DFT results

Crystal & Case & Functional & Remark & Result \\
\hline
amorphous In-Ga-Zn-O (In:Ga:Zn = 1:1:4) & O atom (bonded to 4 Zn; 2.67 Å from the defect) at an O vacancy (charge +2; the missing O was bonded to 1 Ga and 3 Zn; nearest metals Zn at 1.8 Å, Zn at 2.3 Å, Zn at 2.3 Å, Ga at 2.3 Å and Ga at 3.2 Å) & LAK on r2SCAN geometries & such values missed their lab check; a learned potential made the glass; includes a lasting rearrangement of the glass & ¹⁷O quadrupole coupling constant (C_Q) -2.58 MHz \\
amorphous In-Ga-Zn oxide (In:Ga:Zn = 1:1:2) & O atom (bonded to 1 In, 1 Ga and 1 Zn at 1.82 to 2.09 Å), defect-free, quenched sample 6 & HSE06 on r2SCAN geometries & such values missed their lab check; a learned potential made the glass & ¹⁷O quadrupole coupling constant (C_Q) 4.87 MHz \\
amorphous indium gallium oxide with an atomic In:Ga ratio of 1:1 & O atom (bonded to 1 In and 2 Ga; 3.40 Å from the defect) at interstitial H (charge +1; as a hydroxyl; nearest metals In at 2.7 Å, Ga at 2.7 Å, In at 2.7 Å, Ga at 2.8 Å and In at 2.9 Å) & HSE06 on r2SCAN geometries & such values missed their lab check; a learned potential made the glass; includes a lasting rearrangement of the glass & ¹⁷O quadrupole coupling constant (C_Q) 5.64 MHz \\
low-density amorphous structure of InGaZnO$_{4}$ at 5.53 grams per cubic centimetre & O atom (neighbours Ga at 1.88 Å (which has 4 O), In at 2.12 Å (5 O), In at 2.20 Å (6 O); 3.09 Å from the defect) at an O vacancy holding one H (charge -1; as H on metal; the missing O was bonded to 1 In and 2 Ga; nearest metals Ga at 1.6 Å, In at 2.3 Å, Ga at 2.6 Å, Zn at 3.5 Å and Ga at 3.5 Å) & LAK on r2SCAN geometries & such values missed their lab check; a learned potential made the glass; metals trap two of the electrons, and in HSE06 such forms are almost never as stable as charge +1; includes a lasting rearrangement of the glass & ¹⁷O quadrupole coupling constant (C_Q) 4.49 MHz; quadrupole asymmetry parameter η 0.89 \\